Calculated properties

Formula & Case & Functional & Remark & Result \\
\hline
an O vacancy with added Cl near the interface of amorphous HfO2 on amorphous SiO2 & 0.3 Å into the amorphous HfO2 from interface 1 & HSE06 & one site in one model; this method missed its lab check & A$_{iso}$(177Hf) of the atom with the highest spin population, q = 0 -37.8 MHz \\
oxygen vacancy near the a-La$_2$O$_3$/a-HfO$_2$ interface & d = 1.3 Å from interface 1 into a-HfO$_2$, first shell 3 Hf / 1 La & HSE06 & one site in one model; this method missed its lab check & A$_{iso}$(177Hf) of the atom with the highest spin population, q = -1 23.9 MHz \\